Q: What does DFT-r2SCAN give for the point defect Li_i⁰ in InBa3S4Cl (space group I4/mcm) (36-atom simulation cell, with respect to the elemental phases)?
A: The formation energy is 0.7 eV.

Task: estimate the SOGGA result for the point defect Au_Br⁰ (site 2 of 2) in AuCs4Br3 (space group Cmmm) (32-atom simulation cell, with respect to the elemental phases) (remark: doubtful: it includes the strain energy of another functional's geometry).
Answer: formation energy 3.8 eV

Q: What does PET-MAD-S 1.6 (machine-learned potential) give for a neutral Al vacancy in Hf4AlC2Se (space group P-6m2) (32-atom cell, from the pure elements)?
A: The formation energy is 2.7 eV.

Task: estimate the DFT-r2SCAN result for the point defect In_Y⁰ in In7Y (space group Fm-3m) (32-atom host supercell, Y-rich regime).
Answer: formation energy 2.5 eV